Ba2SrSeO6 in Fm-3m, electrons
functional: HSE06 + SOC
thermopower at 300 K for a doping level of 1e+18 cm⁻³: -399 uV/K
thermopower at 300 K for a doping level of 1e+19 cm⁻³: -209 uV/K
thermopower at 300 K for a doping level of 1e+20 cm⁻³: -69 uV/K
thermopower at 300 K for a doping level of 1e+21 cm⁻³: -44 uV/K

Ca4PNSe in Cmcm, holes
functional: HSE06 + SOC
thermopower at 600 K for a doping level of 1e+18 cm⁻³: 572 uV/K
thermopower at 600 K for a doping level of 1e+19 cm⁻³: 376 uV/K
thermopower at 600 K for a doping level of 1e+20 cm⁻³: 196 uV/K
thermopower at 600 K for a doping level of 1e+21 cm⁻³: 79 uV/K